Calculated properties

Formula  Symmetry  System  Theory  Direction-averaged hole mass mh (harmonic mean) [m_e]  Elastic strain energy [meV per atom]  Longitudinal stress in uniaxial tension (+) or compression (−) [GPa]
monoclinic ordered Zn0.5Cd0.5In2Se4  No. 5  +1% uniaxial strain along [001]  r2SCAN  0.364  0.361  0.459